1. Al5As4InP2 (Pmm2, no. 25), ε_biax = +1.2% in the (010) plane: r2SCAN meta-GGA reciprocal of the direction-averaged inverse hole effective mass 0.274 m₀
2. Ba2O6SnTi (Amm2, no. 38), uniaxial strain ∥ [100]: +2.4%: WC reciprocal of the direction-averaged inverse hole effective mass 1.084 m₀
3. 10H-SZn, ε_biax = +1.6% in the (0001) plane: DFT (PBEsol) reciprocal of the direction-averaged inverse hole effective mass 0.360 m₀; vs measured: unstrained SZn (phase not stated): hole mass 0.59 m_e
4. H6Sr2Zn (I4/mmm, no. 139): r2SCAN meta-GGA (remark: doubtful) reciprocal of the direction-averaged inverse hole effective mass 0.300 m₀
5. GaN4Sc2Y (Pmmm, no. 47): WC reciprocal of the direction-averaged inverse hole effective mass 0.355 m₀
6. ordered In0.5Ga0.5AlO3 (Cm, no. 8), [001], [010] shear strain component = +0.75%: r2SCAN meta-GGA (remark: doubtful) reciprocal of the direction-averaged inverse hole effective mass 4.250 m₀
7. ordered Mg0.75Zn0.25S0.75Se0.25 (Pmm2, no. 25): DFT (PBE) (remark: doubtful) reciprocal of the direction-averaged inverse hole effective mass 0.627 m₀
8. ordered In0.5Al0.5P (R3m, no. 160), uniaxial strain ∥ [11-20]: +2.4%: r2SCAN meta-GGA reciprocal of the direction-averaged inverse hole effective mass 0.288 m₀, energy difference ΔE with respect to the unstrained lattice 4.388 meV/atom, uniaxial normal stress (compression negative) 2.521 GPa
9. O9SnSr3Zr2 (P4/mmm, no. 123): r2SCAN meta-GGA reciprocal of the direction-averaged inverse hole effective mass 1.355 m₀
10. YCrO3 (Pnma): DFT (PBE) (remark: not the ground state) reciprocal of the direction-averaged inverse hole effective mass 2.391 m₀, maximum local spin moment 2.759 μB; vs measured: ordered moment 3 μB (orthorhombic perovskite, for Cr, neutron diffraction)
11. ordered Ga0.75Al0.25N (P3m1, no. 156), uniaxial strain ∥ [0001]: -1.6%: DFT (PBEsol) reciprocal of the direction-averaged inverse hole effective mass 0.500 m₀, energy difference ΔE with respect to the unstrained lattice 3.135 meV/atom, uniaxial normal stress (compression negative) -5.495 GPa
12. ClNZr (R-3m, no. 166): rev-vdW-DF2 reciprocal of the direction-averaged inverse hole effective mass 0.931 m₀
13. α-Ge3N4, ε_biax = -2% in the (0001) plane: DFT (PBEsol) (remark: doubtful) reciprocal of the direction-averaged inverse hole effective mass 1.445 m₀
14. Li2O6SbTa (R-3, no. 148): DFT (PBE) reciprocal of the direction-averaged inverse hole effective mass 2.224 m₀, VRH shear modulus G 103.4 GPa, E_Hill 252.2 GPa, elastic stiffness constant C11 273.6 GPa, elastic stiffness constant C12 58.43 GPa
15. TiO2 (P3121), -1% uniaxial strain along [0001]: DFT (PBE) (remark: doubtful) reciprocal of the direction-averaged inverse hole effective mass 1.687 m₀; vs measured: unstrained TiO2 (anatase, I41/amd): hole mass 0.8 m_e
16. Ag2GePbSe4 (Ama2, no. 40): mBJ reciprocal of the direction-averaged inverse hole effective mass 0.842 m₀
17. BiCaMg2P (P3m1, no. 156), ε_biax = +2.4% in the (11-20) plane: DFT (PBEsol) reciprocal of the direction-averaged inverse hole effective mass 0.173 m₀, energy difference ΔE with respect to the unstrained lattice 7.325 meV/atom, mean in-plane stress (negative in compression) 1.909 GPa
18. ordered Ge0.5Si0.5O2 (I41md, no. 109): optB88-vdW reciprocal of the direction-averaged inverse hole effective mass 1.341 m₀
19. Ge3O8Zr (C2/m, no. 12), at 6 gigapascals: DFT-LDA reciprocal of the direction-averaged inverse hole effective mass 1.461 m₀
20. BaSnP2O8 (C2/m), +1.6% uniaxial strain along [001]: DFT (PBEsol) (remark: doubtful) reciprocal of the direction-averaged inverse hole effective mass 2.246 m₀
21. BaO6PbZr2 (Pmm2, no. 25): DFT (PBE) (remark: doubtful) reciprocal of the direction-averaged inverse hole effective mass 1.751 m₀
22. Al2O3 (R-3), -1.5% biaxial strain in the (0001) plane: DFT (PBE) reciprocal of the direction-averaged inverse hole effective mass 1.931 m₀, energy difference ΔE with respect to the unstrained lattice 7.500 meV/atom, mean in-plane stress (negative in compression) -8.507 GPa
23. ordered Ge1.5Si1.5N4 (Pm, no. 6), +2.4% equibiaxial strain in (100), other strain components zero: PBE+D3(BJ) reciprocal of the direction-averaged inverse hole effective mass 1.156 m₀
24. BiNbO6Pb2 (Pmm2, no. 25), constrained to the Ba2BiNbO6 lattice: DFT (PBEsol) (remark: doubtful) reciprocal of the direction-averaged inverse hole effective mass 1.375 m₀